Computed values

Task: estimate the DFT-r2SCAN result for an extra In atom in amorphous Ga2O3 (charge +3, Fermi level at mid-gap, mean over cells' lowest sites) (remark: not checked against measurements; a learned potential made the glass).
Answer: E$_{sol}$ vs. bulk In -2.38 eV and insertion energy relative to an isolated In atom -4.77 eV